First-principles data

MgHfZn₂ [Fm-3m] / MACE-MPA-0 (machine-learned potential) / B_0: 83 GPa
GaAl₂As₂Sb [I-4m2], P = 1.5 GPa / DFT (LDA) / calculated E_g: 1.00 eV
Sr₂BaPbTe₄ [P2/m] / HLE16 / calculated E_g: 2.63 eV
BaYPd2P2 [P-3m1] / vdW-DF3-opt2 / mean density of states in a window of roughly ±0.2 eV centred on E_F: 0.252 states/eV per atom
V2Al3 [C2/m], +2% uniaxial strain along [001], other dimensions held / MN15-L / mean density of states in a window of roughly ±0.2 eV centred on E_F: 0.332 states/eV per atom
HfZrNi₄ [F-43m] / MACE-MPA-0 (machine-learned potential) / mean atomic volume: 13.9 Å³ per atom
Hg₄S₂SeTe [Cm] / DFT-PBEsol / mean atomic volume: 23.3 Å³ per atom
NbMo2C [Cmcm] / HSE12s / calculated E_g: 0.00 eV
KAlH₂ [Cmcm] / DFT-PBEsol (remark: without LO-TO splitting) / highest Γ-point phonon frequency: 1596 cm^-1
ZrTaAg [P4/nmm] / PET-OMAD-S (machine-learned potential) / elastic stiffness c44: 59.42 GPa / Poisson's ratio ν_H in the Hill approximation: 0.340 / polycrystalline longitudinal sound velocity: 4.096 km s⁻¹ / aggregate shear-wave velocity V_S: 2.016 km s⁻¹ / Debye temperature from elastic constants: 254.2 K
ZrVAg [P4/nmm], P = 7.5 GPa / DFT-r2SCAN / mean atomic volume: 16.8 Å³ per atom
Zr₄PtGa [I422] / r2SCAN+SOC / mean atomic volume: 20.2 Å³ per atom
Ag₂InGaSe₄ [I-42m] / DFT-PBEsol / elastic stiffness c44: 22.07 GPa / Poisson's ratio ν_H in the Hill approximation: 0.371 / polycrystalline longitudinal sound velocity: 3.694 km s⁻¹ / aggregate shear-wave velocity V_S: 1.674 km s⁻¹ / Debye temperature from elastic constants: 190.3 K
Ta₃Mo₃Sb₂ [R32], in the V₃Mo₃Sb₂ lattice / rVV10 / calculated E_g: 0.00 eV
TiZrSn2Bi2 [P4mm] / DFT-PBEsol / formation energy: -0.32 eV per atom
La₂Ru₂GeSi [P4mm], P = 4 GPa / DFT-r2SCAN (remark: without LO-TO splitting) / highest Γ-point phonon frequency: 352 cm^-1